DFT results

compound & symmetry & case & functional & E_form [eV/atom] \\
\hline
monoclinic Ca3Zn3Sc2S9 & C2/c & - & r2SCAN & -1.74 \\
YAlSnO5 & Pbam & - & r2SCAN+rVV10 & -2.97 \\
rhombohedral Cr6TeO12 & R-3 & - & r2SCAN & -1.96 \\
hexagonal LiBeBi & P6_3mc & - & r2SCAN+rVV10 & -0.13 \\
rhombohedral ZrNb2Fe4Ni & R3m & - & r2SCAN & -0.08 \\
trigonal CuHfSnO5 & P3m1 & - & r2SCAN+rVV10 & -2.09 \\
cubic Mn3GaO6 & Ia-3 & - & r2SCAN+U & -2.06 \\
orthorhombic Ge4Mo2O9 & Pbam & - & r2SCAN+U & -1.71 \\
rhombohedral MgTi4V7O16 & R-3m & - & r2SCAN+U & -2.75 \\
monoclinic FeAuSi2 & P2/c & - & r2SCAN & -0.14 \\
BaSnMoO6 & P42/mmc & - & r2SCAN & -2.23 \\
tetragonal La2AlWN5 & I4mm & - & r2SCAN & -1.20 \\
monoclinic MgCoTe3 & P2_1 & - & r2SCAN+rVV10 & -0.47 \\
rhombohedral Zn4CO & R3m & - & r2SCAN & -0.04 \\
rhombohedral ordered CuSe0.2S0.8 & R-3m & - & r2SCAN+rVV10 & -0.25 \\
BiCuVO6 & P21/m & - & r2SCAN+rVV10 & -1.41 \\
trigonal Sc2Si5Sb3 & P3m1 & without spin polarization & r2SCAN+rVV10 & -0.33 \\
monoclinic BiPtRhIrO6 & P2/m & - & r2SCAN & -0.93 \\
SrY2ZnO5 & Pna21 & - & r2SCAN+rVV10 & -3.21 \\
InTi3N5 & Pm & - & r2SCAN & -1.27 \\
triclinic InCrBr7 & P-1 & - & r2SCAN+U+rVV10 & -0.88 \\
orthorhombic SrScO & Cmcm & - & PBEsol & -2.00 \\
MnHf2TaN5 & Cmcm & - & r2SCAN & -1.33 \\
Ca2GaSnN3 & P21/m & - & HSE06 & -0.60 \\
monoclinic CPN3 & C2 & - & r2SCAN+rVV10 & -0.06 \\
rhombohedral BaIn2Sn2Sb2 & R-3m & - & r2SCAN+rVV10 & -0.47 \\
tetragonal La2CoBi4 & P-4m2 & - & r2SCAN & -0.66 \\
triclinic CaPd2O2(SeO4) & P-1 & - & r2SCAN & -1.24 \\
YZr2Te3 & C2/m & - & r2SCAN+rVV10 & -1.14 \\
monoclinic Pd3AgGe & P2_1/c & - & r2SCAN & -0.34 \\
monoclinic Sr3WTe5 & Pm & - & r2SCAN & -1.37 \\
Na-ordered gamma-NaCo2O4 & - & - & r2SCAN+U & -1.33 \\